Computed values

Task: estimate the DFT (r2SCAN) result for the (201) surface of Sc2Zr3N4 [C2/m].
Answer: work function Φ 3.12 eV

Task: estimate the DFT (r2SCAN) result for the (10-17) surface of CaHf4N5 [R-3m].
Answer: work function Φ 2.27 eV

Q: What does DFT (r2SCAN) give for cubic MnPtZn$_2$(331) surface [Fm-3m, #225]?
A: The work function Φ is 4.32 eV.

Q: What does DFT (r2SCAN) give for the (101) surface of NaLi6Au5 [Immm]?
A: The work function Φ is 2.86 eV.

Q: What does DFT (r2SCAN) give for orthorhombic MgZr$_8$(111) surface [Cmcm, #63]?
A: The work function Φ is 3.50 eV.

Task: estimate the r²SCAN+rVV10 result for tetragonal GaBi(103) surface [P4/nmm, #129].
Answer: work function Φ 4.16 eV

Task: estimate the DFT (r2SCAN) result for rhombohedral Ta$_5$Ni$_8$(01-18) surface [R-3m, #166] (ISPIN = 1).
Answer: work function Φ 4.25 eV

Task: estimate the DFT (r2SCAN) result for the (131) surface of Sc6GeS5 [C2/m].
Answer: work function Φ 2.98 eV

Task: estimate the r²SCAN+rVV10 result for the (110) surface of HfSeI [P42/mmc].
Answer: work function Φ 4.80 eV

Task: estimate the DFT (r2SCAN) result for the (210) surface of Y3SnC [Pm-3m].
Answer: work function Φ 3.14 eV

Task: estimate the DFT (r2SCAN) result for rhombohedral Sm$_2$Co$_{15}$Ga$_2$(01-12) surface [R-3m, #166].
Answer: work function Φ 3.80 eV

Task: estimate the DFT (r2SCAN) result for orthorhombic HoGeSi(111) surface [Cmcm, #63].
Answer: work function Φ 3.83 eV